Computed values

Ni₆MoMg in P4/mmm, #123 / r²SCAN / absorption of a small sphere in water (400 to 700 nm): 9.3 μm²/μm³ / absorption of a small sphere in water (700 to 1350 nm): 2.3 μm²/μm³
InZn₂Pd₈ in C2/m, #12 / r²SCAN / electrons per atom (filled shells, In 5p): 2.0 / band centre from the Fermi level (filled shells, In 5p): -3.63 eV
Pt₃Rh₂ in I4/mmm, #139 / r2SCAN+SOC / magnetic anisotropy constant: 2.66 MJ/m³ / magnetic anisotropy energy: 0.61 meV per magnetic atom
Al₆CuCa in P4/mmm, #123 / r²SCAN / mean interband ε2 from 800 to 2500 nm: 33